trigonal Ti3NbAl2C2 [#156]; r2SCAN meta-GGA; modulus of rigidity 125 GPa; E 297 GPa; negative ratio of transverse to axial strain 0.19; theoretical density 4.66 g/cc; bulk modulus 157 GPa; universal anisotropy factor AU 0.02
cubic YbPdH3 [#221]; r2SCAN meta-GGA; modulus of rigidity 43.2 GPa; E 114 GPa; negative ratio of transverse to axial strain 0.32; theoretical density 9.32 g/cc; bulk modulus 107 GPa; universal anisotropy factor AU 0.05
rhombohedral Ba2La2CoTe2O12 [#148]; r2SCAN+U; modulus of rigidity 53.1 GPa; E 137 GPa; negative ratio of transverse to axial strain 0.29; theoretical density 6.71 g/cc; bulk modulus 106 GPa; universal anisotropy factor AU 0.35
tetragonal Fe4RuAl5 [#123]; r2SCAN meta-GGA; modulus of rigidity 101 GPa; E 247 GPa; negative ratio of transverse to axial strain 0.22; theoretical density 6.00 g/cc; bulk modulus 146 GPa; universal anisotropy factor AU 0.62
hexagonal Ba4Sb2O9 [#176]; r2SCAN meta-GGA; modulus of rigidity 34.5 GPa; E 90.6 GPa; negative ratio of transverse to axial strain 0.31; theoretical density 5.86 g/cc; bulk modulus 79.0 GPa; universal anisotropy factor AU 0.14
rhombohedral RbTl2Rh3F12 [#166]; r2SCAN meta-GGA; modulus of rigidity 15.1 GPa; E 39.4 GPa; negative ratio of transverse to axial strain 0.30; theoretical density 5.86 g/cc; bulk modulus 30.3 GPa; universal anisotropy factor AU 2.6
orthorhombic Ti [#69]; r2SCAN meta-GGA; modulus of rigidity 24.5 GPa; E 67.7 GPa; negative ratio of transverse to axial strain 0.38; theoretical density 4.51 g/cc; bulk modulus 89.6 GPa; universal anisotropy factor AU 10; vs observed: Ti (P63/mmc): shear modulus 44.8 GPa (polycrystal, 298 K), Young's modulus 107 GPa (in tension), Poisson's ratio 0.34 (>99% pure); Ti (phase not stated): density 4510 kg/m³ (100 K); Ti (α (hcp), P63/mmc): bulk modulus 105.1 GPa
rhombohedral CaNi2Cu [#166]; r2SCAN meta-GGA; modulus of rigidity 47.5 GPa; E 125 GPa; negative ratio of transverse to axial strain 0.31; theoretical density 6.31 g/cc; bulk modulus 110 GPa; universal anisotropy factor AU 0.19
Ca3SiN3F [C2/c]; r2SCAN meta-GGA; modulus of rigidity 62.0 GPa; E 153 GPa; negative ratio of transverse to axial strain 0.24; theoretical density 3.18 g/cc; bulk modulus 96.1 GPa; universal anisotropy factor AU 0.27
monoclinic Fe2AsTe3 [#6]; r2SCAN meta-GGA; modulus of rigidity 69.3 GPa; E 162 GPa; negative ratio of transverse to axial strain 0.17; theoretical density 7.76 g/cc; bulk modulus 79.6 GPa; universal anisotropy factor AU 0.42
hexagonal HfCo6Si6 [#191]; r2SCAN meta-GGA; modulus of rigidity 143 GPa; E 353 GPa; negative ratio of transverse to axial strain 0.24; theoretical density 7.65 g/cc; bulk modulus 219 GPa; universal anisotropy factor AU 0.11
orthorhombic CaHf2WO8 [#65]; r2SCAN meta-GGA; modulus of rigidity 88.9 GPa; E 232 GPa; negative ratio of transverse to axial strain 0.30; theoretical density 7.77 g/cc; bulk modulus 194 GPa; universal anisotropy factor AU 1.9